DFT results

Formula, Space group, System, Functional, Remark, ω_max(Γ) [cm-1], experiment
LuO₂, P1̄, in the YO₂ lattice, DFT (PBEsol), without LO-TO splitting, 996, -
InSeH, P1, -, rev-vdW-DF2, without LO-TO splitting, 4612, -
SrCa₅P₃At₃, Cm, pressure: 3 GPa, DFT (PBEsol), without LO-TO splitting, 289, -
SnSiO4, Cmmm, at 5 GPa, DFT (PBEsol), without LO-TO splitting, 853, -
Ta₂VN₃, Ima2, -, PET-OMat-S (machine-learned potential), without LO-TO splitting, 704, -
cyclohexaselenium (Se), -, pressure: 8 GPa, PET-MAD-S 1.6+D3(BJ) (machine-learned potential), without LO-TO splitting, 235, "Se (trigonal selenium, P3121) at ambient pressure: highest zone-centre phonon 237 cm⁻¹ (single crystal, A1, Raman)"
Cd₂Zn₃Te₅, I4̄m2, shear strain of +2.4% between the [100] and [001] directions, hybrid DFT (HSE06), without LO-TO splitting, 191, -
YCoSi, P4/nmm, -, SevenNet-0 (machine-learned potential), without LO-TO splitting, 349, -
Rh₃CuAl₄, P4/mmm, -, DFT (r2SCAN), without LO-TO splitting, 403, -
Ba3In2O6, I4/mmm, -, PET-MAD-S 1.6 (machine-learned potential), without LO-TO splitting, 583, -
Heusler FeCo₂Ge, Fm3̄m, -1.2% [110] uniaxial strain, DFT (r2SCAN), without LO-TO splitting, 261, -
Na₂CdS₂, P3m1, -, DFT (PBEsol), without LO-TO splitting, 305, -
Ta₈Ge₃C, P422, -, MACE-MPA-0 (machine-learned potential), without LO-TO splitting, 292, -
KMg4As3, R-3m, -, DFT (PBEsol), without LO-TO splitting, 344, -
LaRuRh₂B, P4/mmm, -, MACE-MPA-0 (machine-learned potential), without LO-TO splitting, 483, -
TaCoRh2, P4/mmm, -, HISS, without LO-TO splitting, 281, -
MgNb₂Ni₃, P4/mmm, -, DFT (r2SCAN), without LO-TO splitting, 293, -
AlGa₃N₂Sb₂, P3m1, -, MACE-MPA-0 (machine-learned potential), without LO-TO splitting, 499, -
Ti₂ZrNi, P4/mmm, -, PET-OMat-S (machine-learned potential), without LO-TO splitting, 242, -
Mn2FeAl, P4/mmm, -, DFT (r2SCAN), doubtful: it relaxed to a cell whose proportions differ from the given one's by over 8%; without LO-TO splitting, 337, -
In4AlPSb4, R3m, -, DFT (PBEsol), without LO-TO splitting, 314, -
HfTe, I41md, +6.75% shear strain between [110] and [001], rev-vdW-DF2, without LO-TO splitting, 185, -
CdMgSe₂, P4/mmm, in the CdMgS₂ lattice, DFT (PBEsol), without LO-TO splitting, 260, -
Zr₂TiCu, P4/mmm, -, PET-MAD-S 1.6 (machine-learned potential), doubtful: it relaxed to a cell whose proportions differ from the given one's by over 8%; without LO-TO splitting, 210, -